First-principles data

Crystal  Space group  System  Method  Result
Ti7O13  P-1  (103) surface  r²SCAN+U  adsorption energy of H on an anion -0.02 eV
ordered GaSe0.5S0.5  Pnma, no. 62  -  HSE06+D3  calculated least direct gap 1.96 eV; calculated band gap with spin-orbit coupling 1.94 eV; density 4.65 g/cm³; energy above competing phases 7 meV/atom